perovskite SrTiO3 with 5 Zr for Ti in 8 formula units, one quasi-random cell, stress-free, space group P1, pseudocubic axes a ≤ b ≤ c, single domain at 0 K and fixed strain / DFT (LDA) (remark: not checked against measurements; the cell is polar, so this may be a frozen ferroelectric's response; omits the quantum motion that keeps real SrTiO3 non-polar) / effective k value along c over ±1 MV/cm: 59.0 / field-induced polarization at 1 MV/cm along c (stiffer field polarity): 5.12 μC/cm2 / U_stored (1 MV/cm, E ∥ c, stiffer polarity): 2.54 J/cm³ / ΔP_c at 1 MV/cm (E ∥ c, softer sense): 5.14 μC/cm2 / W_st at 1 MV/cm (field along the softer of ±c): 2.56 J/cm³
perovskite BaTiO3 with 1 Mg for Ba in 8 formula units, stress-free, space group P4mm, pseudocubic axes a ≤ b ≤ c, single domain at 0 K and fixed strain / DFT (LDA) (remark: the same calculation in r2SCAN+rVV10 missed its lab check; the cell is polar, so this may be a frozen ferroelectric's response) / large-signal permittivity along b over ±1 MV/cm: 117 / induced polarization ΔP along b at E = 1 MV/cm: 10.29 μC/cm2 / energy storage density at 1 MV/cm along b: 4.52 J/cm³
Ruddlesden-Popper Ba3Ti2O7, (001) film at -2% biaxial strain, space group I4/mmm, the ideal Ruddlesden-Popper cell's axes a ≤ b, single domain at 0 K and fixed strain / DFT (LDA) (remark: the same calculation in r2SCAN+rVV10 missed its lab check) / large-signal out-of-plane permittivity over ±1 MV/cm: 33.4 / electric-field-induced polarisation normal to the film plane at 1 MV/cm: 2.87 μC/cm2 / energy-storage density W at 1 MV/cm normal to the film: 1.43 J/cm³
rock-salt phase of MgO, (001) film, -1% epitaxial strain, I4/mmm phase, pseudocubic a ≤ b, monodomain, at constant strain and T = 0 K / DFT-PBEsol (remark: not checked against measurements; r2SCAN+rVV10 misses the rise in permittivity seen in real (Be,Mg)O films) / large-signal out-of-plane permittivity over ±1 MV/cm: 11.2 / electric-field-induced polarisation normal to the film plane at 1 MV/cm: 0.91 μC/cm2 / energy-storage density W at 1 MV/cm normal to the film: 0.45 J/cm³
anatase TiO2 co-doped with 1 Dy substituting for Ti and 1 interstitial H per 8 formula units, most stable of the configurations tested, unstressed P1 structure, axes as in ideal anatase with a ≤ b, single-domain constant-strain values at 0 K / DFT (LDA) (remark: the same calculation in r2SCAN+rVV10 missed its lab check; the cell is polar, so this may be a frozen ferroelectric's response) / large-signal permittivity along b over ±1 MV/cm: 42.2 / P_ind along b (E = 1 MV/cm, stiffer sense): 3.61 μC/cm2 / stored energy density at 1 MV/cm along the b axis for the stiffer field polarity: 1.78 J/cm³ / field-induced polarization at 1 MV/cm along b in the softer sense: 3.68 μC/cm2 / energy-storage density W at E = 1 MV/cm (E ∥ b, softer polarity): 1.83 J/cm³
In-doped, O-deficient anatase TiO2 (2 In_Ti + 1 V_O in 24 f.u.), lowest arrangement found, stress-free, space group Pmm2, the ideal anatase cell's axes a ≤ b, single domain at 0 K and fixed strain / DFT-PBEsol (remark: the same calculation in r2SCAN+rVV10 missed its lab check; the cell is polar, so this may be a frozen ferroelectric's response) / ΔD/(ε_0 ΔE) along a between E = ±1 MV/cm: 71.3 / a-axis polarisation induced by a field of 1 MV/cm: 6.22 μC/cm2 / energy storage density (ESD) for a field of 1 MV/cm parallel to a: 2.79 J/cm³
rocksalt-structured SrO/BaO superlattice with (001) interfaces, 2 and 1 cation planes in turn, stress-free, space group I4/mmm, pseudocubic axes a ≤ b, single domain at 0 K and fixed strain / DFT-PBEsol (remark: not checked against measurements) / secant permittivity along the layer normal between ±1 MV/cm: 53.8 / electric-field-induced polarisation along the stacking direction at 1 MV/cm: 4.68 μC/cm2 / capacitive energy density with an electric field of 1 MV/cm across the layers: 2.17 J/cm³
rutile TiO2, (111) film at -2% biaxial strain, space group C2/m, the ideal rutile cell's axes a ≤ b, single domain at 0 K and fixed strain / r2SCAN+rVV10 with PBEsol's Born charges and ε∞ (remark: this method missed its lab check; functionals disagree on whether it's polar; undoped rutile TiO2 comes out much too soft) / large-signal out-of-plane permittivity over ±1 MV/cm: 266 / electric-field-induced polarisation normal to the film plane at 1 MV/cm: 23.44 μC/cm2 / energy-storage density W at 1 MV/cm normal to the film: 8.60 J/cm³
perovskite SrTiO3 with 2 Y for Ti and 1 O vacancy in 8 formula units, lowest arrangement found, stress-free, space group P1, pseudocubic axes a ≤ b ≤ c, single domain at 0 K and fixed strain / r2SCAN+rVV10 with PBEsol's Born charges and ε∞ (remark: this method missed its lab check; the cell is polar, so this may be a frozen ferroelectric's response; omits the quantum motion that keeps real SrTiO3 non-polar) / large-signal permittivity along b over ±1 MV/cm: 35.0 / P_ind along b (E = 1 MV/cm, stiffer sense): 2.76 μC/cm2 / stored energy density at 1 MV/cm along the b axis for the stiffer field polarity: 1.36 J/cm³ / field-induced polarization at 1 MV/cm along b in the softer sense: 3.27 μC/cm2 / energy-storage density W at E = 1 MV/cm (E ∥ b, softer polarity): 1.70 J/cm³
rutile cell of 16 TiO2 formula units in which zirconium replaces 1 of the titanium atoms, stress-free, space group Fmmm, the ideal rutile cell's axes a ≤ b, single domain at 0 K and fixed strain / DFT (LDA) (remark: the same calculation in r2SCAN+rVV10 missed its lab check; functionals disagree on whether it's polar; undoped rutile TiO2 comes out much too soft) / large-signal permittivity along b over ±1 MV/cm: 197 / induced polarization ΔP along b at E = 1 MV/cm: 17.35 μC/cm2 / energy storage density at 1 MV/cm along b: 7.47 J/cm³
perovskite SrTiO3 with 1 Zn substituting for Ti and 1 O vacancy per 8 formula units, most stable configuration found, fully relaxed, P1 symmetry, pseudocubic a ≤ b ≤ c, clamped single-domain values at 0 K / DFT-PBEsol (remark: the same calculation in r2SCAN+rVV10 missed its lab check; the cell is polar, so this may be a frozen ferroelectric's response; omits the quantum motion that keeps real SrTiO3 non-polar) / effective k value along c over ±1 MV/cm: 204 / field-induced polarization at 1 MV/cm along c (stiffer field polarity): 16.52 μC/cm2 / U_stored (1 MV/cm, E ∥ c, stiffer polarity): 6.55 J/cm³ / ΔP_c at 1 MV/cm (E ∥ c, softer sense): 19.47 μC/cm2 / W_st at 1 MV/cm (field along the softer of ±c): 6.64 J/cm³
rutile TiO2 with 3 Sn for Ti in 8 formula units, one quasi-random cell, stress-free, space group Imm2, the ideal rutile cell's axes a ≤ b, single domain at 0 K and fixed strain / DFT (LDA) (remark: the same calculation in r2SCAN+rVV10 missed its lab check; functionals give different space groups; seems to include a switch that may be irreversible; the cell is polar, so this may be a frozen ferroelectric's response; undoped rutile TiO2 comes out much too soft) / large-signal permittivity along b over ±1 MV/cm: 138 / P_ind along b (E = 1 MV/cm, stiffer sense): 4.53 μC/cm2 / stored energy density at 1 MV/cm along the b axis for the stiffer field polarity: 2.20 J/cm³ / field-induced polarization at 1 MV/cm along b in the softer sense: 19.78 μC/cm2 / energy-storage density W at E = 1 MV/cm (E ∥ b, softer polarity): 2.23 J/cm³
perovskite-type SrTiO3 in which calcium replaces 4 of the strontium atoms in 8 formula units, one quasi-random cell, (110) film at +2% biaxial strain, space group P1, pseudocubic axes a ≤ b, single domain at 0 K and fixed strain / DFT-PBEsol (remark: the same calculation in r2SCAN+rVV10 missed its lab check; the perovskite cell's tilts and polarity may come from its cation order; for one orientation of the dopants; the field probably drives it into or near another form; the cell is polar, so this may be a frozen ferroelectric's response; omits the quantum motion that keeps real SrTiO3 non-polar) / large-signal out-of-plane permittivity over ±1 MV/cm: 112 / field-induced polarization perpendicular to the film at 1 MV/cm, for the stiffer field polarity: 7.00 μC/cm2 / energy density ∫E dP on charging to 1 MV/cm in the stiffer of the two out-of-plane directions: 3.35 J/cm³
BaSnO3 with the perovskite structure, (001) film at 0% biaxial strain, space group Pm-3m, pseudocubic axes a ≤ b, single domain at 0 K and fixed strain / r2SCAN+rVV10 with PBEsol's Born charges and ε∞ (remark: not checked against measurements) / large-signal out-of-plane permittivity over ±1 MV/cm: 18.3 / electric-field-induced polarisation normal to the film plane at 1 MV/cm: 1.53 μC/cm2 / energy-storage density W at 1 MV/cm normal to the film: 0.76 J/cm³
Ruddlesden-Popper Ca3Hf2O7, (001) film at 0% biaxial strain, space group Cmc21, the ideal Ruddlesden-Popper cell's axes a ≤ b, single domain at 0 K and fixed strain / DFT-PBEsol (remark: not checked against measurements) / large-signal out-of-plane permittivity over ±1 MV/cm: 20.9 / electric-field-induced polarisation normal to the film plane at 1 MV/cm: 1.76 μC/cm2 / energy-storage density W at 1 MV/cm normal to the film: 0.89 J/cm³
rutile cell of 8 TiO2 formula units in which zirconium replaces 1 of the titanium atoms, (110) film at +2% biaxial strain, space group Cm, the ideal rutile cell's axes a ≤ b, single domain at 0 K and fixed strain / DFT-PBEsol (remark: the same calculation in r2SCAN+rVV10 missed its lab check; functionals disagree on how polar it is; for one orientation of the dopants; the cell is polar, so this may be a frozen ferroelectric's response; undoped rutile TiO2 comes out much too soft) / large-signal out-of-plane permittivity over ±1 MV/cm: 96.2 / electric-field-induced polarisation normal to the film plane at 1 MV/cm: 8.43 μC/cm2 / energy-storage density W at 1 MV/cm normal to the film: 4.14 J/cm³
anatase TiO2 with 1 Ga for Ti and 1 interstitial H in 8 formula units, lowest arrangement found, stress-free, space group P1, the ideal anatase cell's axes a ≤ b, single domain at 0 K and fixed strain / r2SCAN+rVV10 with PBEsol's Born charges and ε∞ (remark: this method missed its lab check) / large-signal permittivity along b over ±1 MV/cm: 52.8 / P_ind along b (E = 1 MV/cm, stiffer sense): 4.51 μC/cm2 / stored energy density at 1 MV/cm along the b axis for the stiffer field polarity: 2.22 J/cm³ / field-induced polarization at 1 MV/cm along b in the softer sense: 4.66 μC/cm2 / energy-storage density W at E = 1 MV/cm (E ∥ b, softer polarity): 2.32 J/cm³
rutile TiO2 supercell (12 formula units) containing 1 oxygen vacancy and 2 Y substituting for Ti, lowest in energy of the configurations sampled, zero-stress P1 structure, undistorted rutile axes a ≤ b, monodomain at 0 K with strain held fixed / r2SCAN+rVV10 with PBEsol's Born charges and ε∞ (remark: this method missed its lab check; the rutile cell can't hold a distortion that may lower it; functionals disagree on whether it's polar; the soft mode is very sensitive to the pseudopotentials; seems to include a switch that may be irreversible; the cell is polar, so this may be a frozen ferroelectric's response; undoped rutile TiO2 comes out much too soft) / large-signal permittivity along b over ±1 MV/cm: 74.0 / P_ind along b (E = 1 MV/cm, stiffer sense): 3.83 μC/cm2 / stored energy density at 1 MV/cm along the b axis for the stiffer field polarity: 1.90 J/cm³ / field-induced polarization at 1 MV/cm along b in the softer sense: 9.11 μC/cm2 / energy-storage density W at E = 1 MV/cm (E ∥ b, softer polarity): 1.88 J/cm³
perovskite SrTiO3 with 1 Ga and 1 Ta both substituting for Ti per 4 formula units, lowest arrangement found, stress-free, space group P4/m, pseudocubic axes a ≤ b ≤ c, single domain at 0 K and fixed strain / DFT (LDA) (remark: the same calculation in r2SCAN+rVV10 missed its lab check; functionals disagree on whether it's polar; omits the quantum motion that keeps real SrTiO3 non-polar) / large-signal permittivity along b over ±1 MV/cm: 67.0 / induced polarization ΔP along b at E = 1 MV/cm: 5.84 μC/cm2 / energy storage density at 1 MV/cm along b: 2.85 J/cm³
perovskite SrHfO3 with 1 Ca for Hf and 1 O vacancy in 8 formula units, lowest arrangement found, stress-free, space group P1, pseudocubic axes a ≤ b ≤ c, single domain at 0 K and fixed strain / DFT-PBEsol (remark: not checked against measurements; the cell is polar, so this may be a frozen ferroelectric's response) / ΔD/(ε_0 ΔE) along a between E = ±1 MV/cm: 35.0 / induced polarization P_ind (1 MV/cm, E ∥ a, stiffer sense): 2.98 μC/cm2 / W_st (1 MV/cm, E ∥ a, stiffer sense): 1.48 J/cm³ / a-axis polarisation induced by a field of 1 MV/cm in the more polarisable sense: 3.05 μC/cm2 / energy storage density (ESD) at 1 MV/cm in the softer of the ±a directions: 1.51 J/cm³
RP Ba3Zr2O7, monodomain epitaxial (001) film, misfit strain 0%, I4/mmm symmetry, a ≤ b in the ideal RP setting, at 0 K and constant strain / r2SCAN+rVV10 with PBEsol's Born charges and ε∞ (remark: not checked against measurements; functionals give different space groups) / large-signal out-of-plane permittivity over ±1 MV/cm: 23.8 / electric-field-induced polarisation normal to the film plane at 1 MV/cm: 2.02 μC/cm2 / energy-storage density W at 1 MV/cm normal to the film: 1.01 J/cm³
rutile cell of 8 TiO2 formula units in which hafnium replaces 1 of the titanium atoms, fully strained epitaxial (101) film on MoO2, P1 phase, ideal rutile axes, monodomain, T = 0 K, fixed strain / DFT-PBEsol (remark: the same calculation in r2SCAN+rVV10 missed its lab check; for one orientation of the dopants; the cell is polar, so this may be a frozen ferroelectric's response; undoped rutile TiO2 comes out much too soft) / large-signal out-of-plane permittivity over ±1 MV/cm: 164 / field-induced polarization perpendicular to the film at 1 MV/cm, for the stiffer field polarity: 13.31 μC/cm2 / energy density ∫E dP on charging to 1 MV/cm in the stiffer of the two out-of-plane directions: 6.50 J/cm³
anatase TiO2 co-doped with 1 Sc on Ti and 1 F on O sites per 16 formula units, lowest arrangement found, stress-free, space group Pmm2, the ideal anatase cell's axes a ≤ b, single domain at 0 K and fixed strain / DFT-PBEsol (remark: the same calculation in r2SCAN+rVV10 missed its lab check) / large-signal permittivity along b over ±1 MV/cm: 71.4 / induced polarization ΔP along b at E = 1 MV/cm: 6.23 μC/cm2 / energy storage density at 1 MV/cm along b: 3.01 J/cm³
(110)-stacked superlattice of perovskite-structured SrTiO3 and CaTiO3, 1 and 1 cation planes in turn, stress-free, space group P42mc, pseudocubic axes a ≤ b, single domain at 0 K and fixed strain / DFT-PBEsol (remark: the same calculation in r2SCAN+rVV10 missed its lab check; the cell is polar, so this may be a frozen ferroelectric's response; omits the quantum motion that keeps real SrTiO3 non-polar) / secant permittivity along the layer normal between ±1 MV/cm: 141 / electric-field-induced polarisation along the stacking direction at 1 MV/cm: 12.41 μC/cm2 / capacitive energy density with an electric field of 1 MV/cm across the layers: 5.69 J/cm³
TiO2 (rutile), (111) film clamped to the lattice of WO2, space group C2/c, the ideal rutile cell's axes a ≤ b, single domain at 0 K and fixed strain / DFT (LDA) (remark: the same calculation in r2SCAN+rVV10 missed its lab check; undoped rutile TiO2 comes out much too soft) / large-signal out-of-plane permittivity over ±1 MV/cm: 88.7 / electric-field-induced polarisation normal to the film plane at 1 MV/cm: 7.77 μC/cm2 / energy-storage density W at 1 MV/cm normal to the film: 3.86 J/cm³
perovskite SrTiO3 with 1 Hf for Ti in 4 formula units, (111) film clamped to the lattice of SrRuO3, space group P1, pseudocubic axes a ≤ b ≤ c, single domain at 0 K and fixed strain / DFT-PBEsol (remark: the same calculation in r2SCAN+rVV10 missed its lab check; for one orientation of the dopants; seems to include a switch that may be irreversible; the cell is polar, so this may be a frozen ferroelectric's response; omits the quantum motion that keeps real SrTiO3 non-polar) / large-signal out-of-plane permittivity over ±1 MV/cm: 157 / field-induced polarization perpendicular to the film at 1 MV/cm, for the stiffer field polarity: 8.45 μC/cm2 / energy density ∫E dP on charging to 1 MV/cm in the stiffer of the two out-of-plane directions: 3.83 J/cm³
anatase TiO2 co-doped with 2 P on Ti and 2 N on O sites per 8 formula units, most stable of the configurations tested, unstressed P21 structure, axes as in ideal anatase with a ≤ b, single-domain constant-strain values at 0 K / DFT (LDA) (remark: the same calculation in r2SCAN+rVV10 missed its lab check) / large-signal permittivity along b over ±1 MV/cm: 26.0 / P_ind along b (E = 1 MV/cm, stiffer sense): 2.21 μC/cm2 / stored energy density at 1 MV/cm along the b axis for the stiffer field polarity: 1.10 J/cm³ / field-induced polarization at 1 MV/cm along b in the softer sense: 2.22 μC/cm2 / energy-storage density W at E = 1 MV/cm (E ∥ b, softer polarity): 1.10 J/cm³
a (110) superlattice of rock-salt MgO and BeO, 4 and 2 cation planes in turn, stress-free, space group P21, pseudocubic axes a ≤ b, single domain at 0 K and fixed strain / DFT (LDA) (remark: not checked against measurements; r2SCAN+rVV10 misses the rise in permittivity seen in real (Be,Mg)O films) / secant permittivity along the layer normal between ±1 MV/cm: 8.89 / electric-field-induced polarisation along the stacking direction at 1 MV/cm: 0.70 μC/cm2 / capacitive energy density with an electric field of 1 MV/cm across the layers: 0.35 J/cm³
rutile TiO2 with 2 Ga for Ti and 2 Ta for Ti in 8 formula units, lowest arrangement found, stress-free, space group Imm2, the ideal rutile cell's axes a ≤ b, single domain at 0 K and fixed strain / DFT (LDA) (remark: the same calculation in r2SCAN+rVV10 missed its lab check; functionals disagree on whether it's polar; the cell is polar, so this may be a frozen ferroelectric's response; undoped rutile TiO2 comes out much too soft) / large-signal permittivity along b over ±1 MV/cm: 106 / induced polarization ΔP along b at E = 1 MV/cm: 9.30 μC/cm2 / energy storage density at 1 MV/cm along b: 4.25 J/cm³
anatase-phase TiO2 with tungsten substituting for 2 of the titanium atoms and 1 titanium vacancy in 8 formula units, most stable of the configurations tested, unstressed P2 structure, axes as in ideal anatase with a ≤ b, single-domain constant-strain values at 0 K / DFT-PBEsol (remark: the same calculation in r2SCAN+rVV10 missed its lab check; the field probably drives it into or near another form; the cell is polar, so this may be a frozen ferroelectric's response) / large-signal permittivity along b over ±1 MV/cm: 64.6 / P_ind along b (E = 1 MV/cm, stiffer sense): 4.03 μC/cm2 / stored energy density at 1 MV/cm along the b axis for the stiffer field polarity: 1.91 J/cm³ / field-induced polarization at 1 MV/cm along b in the softer sense: 7.24 μC/cm2 / energy-storage density W at E = 1 MV/cm (E ∥ b, softer polarity): 4.14 J/cm³
rutile cell of 8 TiO2 formula units in which 4 Ga and 4 Ta occupy Ti sites, lowest arrangement found, stress-free, space group P-421m, the ideal rutile cell's axes a ≤ b, single domain at 0 K and fixed strain / r2SCAN+rVV10 with PBEsol's Born charges and ε∞ (remark: this method missed its lab check; undoped rutile TiO2 comes out much too soft) / large-signal permittivity along b over ±1 MV/cm: 34.2 / induced polarization ΔP along b at E = 1 MV/cm: 2.94 μC/cm2 / energy storage density at 1 MV/cm along b: 1.47 J/cm³
(111)-stacked superlattice of perovskite-structured SrTiO3 and SrHfO3, P21/c symmetry, 1/3 cation layers per period, zero-stress geometry, a ≤ b ≤ c in pseudocubic notation, single-domain state at constant strain and 0 K / r2SCAN+rVV10 with PBEsol's Born charges and ε∞ (remark: not checked against measurements; omits the quantum motion that keeps real SrTiO3 non-polar) / secant permittivity along the layer normal between ±1 MV/cm: 35.8 / electric-field-induced polarisation along the stacking direction at 1 MV/cm: 3.08 μC/cm2 / capacitive energy density with an electric field of 1 MV/cm across the layers: 1.54 J/cm³